r²SCAN+U gives monoclinic ferrous oxide (P2₁/c) a spin polarisation of a current along its best direction of 0.0 %, a largest altermagnetic splitting of 0.00 eV, a mean altermagnetic splitting of 0.000 eV and a lead of the best altermagnetic order over the best other of -18.7 meV per magnetic atom.